Computed values

In3AlSb4 (Pmm2) (+1.5% biaxial strain in the (100) plane, other dimensions held) was studied in GGA-PBEsol, where its mean distance to the nearest neighbour equals 2.765 Å, its shortest distance from In to its first shell of neighbours equals 2.822 Å and its longest distance from In to its first shell of neighbours equals 2.852 Å.
MgGe2ZrO5 (P3m1, #156) (+1.5% biaxial strain in the (0001) plane, other dimensions held) was studied in r2SCAN+rVV10, where its mean distance to the nearest neighbour equals 2.035 Å, its shortest distance from Ge to its first shell of neighbours equals 2.057 Å and its longest distance from Ge to its first shell of neighbours equals 2.061 Å.
Within GGA-PBE, SnSi4C5 (R3m, #160) (+1.5% shear strain between [1-100] and [0001]) is found to have a mean distance to the nearest neighbour of 1.911 Å, a shortest distance from Sn to its first shell of neighbours of 2.060 Å and a longest distance from Sn to its first shell of neighbours of 2.214 Å.
Li3Ga2 (R-3m) (on the lattice of Li3Al2) was studied in r²SCAN, where its mean distance to the nearest neighbour equals 2.721 Å and its mean distance from the Ga site to its 14 nearest neighbours equals 2.928 Å.
W3MoB8 (P3m1, #156) (+3.38% shear strain between [11-20] and [1-100]) was studied in GGA-PBE, where its mean distance to the nearest neighbour equals 1.929 Å, its shortest distance from W to its first shell of neighbours equals 2.216 Å and its longest distance from W to its first shell of neighbours equals 2.399 Å.
PdIr (R-3m, #166) (+2.4% biaxial strain in the (0001) plane, other dimensions held) was studied in GGA-PBEsol, where its mean distance to the nearest neighbour equals 2.709 Å, its shortest distance from Pd to its first shell of neighbours equals 2.753 Å and its longest distance from Pd to its first shell of neighbours equals 2.796 Å.
Within r²SCAN, Cu3VSeS3 (R3m, #160) (+2.25% biaxial strain in the (0001) plane, other dimensions held) is found to have a mean distance to the nearest neighbour of 2.252 Å, a shortest distance from Cu to its first shell of neighbours of 2.288 Å and a longest distance from Cu to its first shell of neighbours of 2.777 Å.
Within r²SCAN, BaSr2Ti3O9 (P4/mmm, #123) (+1.6% biaxial strain in the (001) plane, other dimensions held) is found to have a mean distance to the nearest neighbour of 2.142 Å, a shortest distance from O to its first shell of neighbours of 1.942 Å and a longest distance from O to its first shell of neighbours of 2.021 Å.
Within r²SCAN, GaAl4As5 (Cm) (-3% uniaxial strain along [001], other dimensions held) is found to have a mean distance to the nearest neighbour of 2.415 Å, a shortest distance from As to its first shell of neighbours of 2.413 Å and a longest distance from As to its first shell of neighbours of 2.443 Å.
Within r²SCAN, Ca3LaSi8 (P-4m2, #115) (on the lattice of Ca3LaGe8) is found to have a mean distance to the nearest neighbour of 2.642 Å and a mean distance from the Si site to its 3 nearest neighbours of 2.467 Å.
HfGe3O8 (C2/m, #12) (on the lattice of TiGe3O8) was studied in GGA-PBEsol, where its mean distance to the nearest neighbour equals 1.881 Å and its mean distance from the Hf site to its 6 nearest neighbours equals 2.018 Å.
Within r²SCAN, a 2D sheet of AlTe is found to have a mean distance to the nearest neighbour of 2.615 Å, a height between the outermost atoms of 3.579 Å, a lattice constant a of 4.084 Å, a lattice constant b of 10.20 Å and a mean distance from the Te site to its 3 nearest neighbours of 2.692 Å.